Calculated properties

barium metavanadate (BaV2O6) (P-31m) by r2SCAN+rVV10 => formation energy -2.8 eV/atom; vs experiment: BaV2O6 (C222): formation enthalpy = -2282 kJ/mol (298 K)
NbOF3 (Imm2) by r2SCAN+rVV10 => density 4.30 g/cm³, energy above competing phases 71 meV/atom, cohesive energy 5.67 eV/atom